Q: What does r²SCAN give for RbGeIO₆ (P312, No. 149)?
A: The crystal density is 4.48 g/cm3, the energy relative to the most stable decomposition products is 19 meV atom⁻¹ and the E_coh is 3.70 eV atom⁻¹.

Q: What does r²SCAN give for ScHf2Sb (Cmcm)?
A: The crystal density is 9.47 g/cm3, the energy relative to the most stable decomposition products is -34 meV atom⁻¹, the E_coh is 5.43 eV atom⁻¹ and the electronic density of states at the Fermi level N(EF) is 0.76 per eV per atom.

Q: What does r²SCAN give for CaNiGa₄ (Cmcm, No. 63)?
A: The crystal density is 6.11 g/cm3, the energy relative to the most stable decomposition products is 42 meV atom⁻¹, the E_coh is 3.46 eV atom⁻¹ and the electronic density of states at the Fermi level N(EF) is 0.31 per eV per atom.

Task: estimate the r²SCAN result for TiW7 (P4/mmm).
Answer: crystal density 17.50 g/cm3, energy relative to the most stable decomposition products 0 meV atom⁻¹, E_coh 7.62 eV atom⁻¹ and electronic density of states at the Fermi level N(EF) 0.35 per eV per atom

Task: estimate the r²SCANh result for Sr2TmBiO6 (P21/c).
Answer: crystal density 7.48 g/cm3 and energy relative to the most stable decomposition products -58 meV atom⁻¹

Q: What does r²SCAN give for Ca₅Hg₃ (I4/mcm, No. 140)?
A: The crystal density is 5.44 g/cm3, the energy relative to the most stable decomposition products is 8 meV atom⁻¹, the E_coh is 1.96 eV atom⁻¹ and the electronic density of states at the Fermi level N(EF) is 0.79 per eV per atom.

Q: What does r²SCAN+U give for Ca₃Cu₂(AsO₄)₄ (P1, No. 1)?
A: The crystal density is 3.64 g/cm3 and the energy relative to the most stable decomposition products is 110 meV atom⁻¹.

Q: What does r²SCAN give for BaGe₅ (Imma, No. 74)?
A: The crystal density is 5.81 g/cm3, the energy relative to the most stable decomposition products is 126 meV atom⁻¹, the E_coh is 3.76 eV atom⁻¹ and the electronic density of states at the Fermi level N(EF) is 0.23 per eV per atom.